Computed values

A (11-20) surface slab of RuCu (t ≈ 8 Å, outermost Ru atoms replaced with Mn) was studied in LDA, where its work function equals 4.0 eV.
Within GGA-PBEsol, substitutional Sn on the Sb site (site 1 of 3) in In5GaP3Sb3 in P3m1, no. 156 (substituted fraction x = 1/9) (remark: doubtful) is found to have a net spin moment of the cell of 0.345 μB and a largest spin moment on one atom of 0.050 μB.
O substituting for P in Ni8In2P in P4/mmm (1 in 4) was studied in HSE, where its density of states within about 0.4 eV of the Fermi level equals 0.415 states/eV per atom.
SrAuSbTe3 in P2_1/m, no. 11 was studied in r²SCAN, where its volume equals 32 Å³ per atom.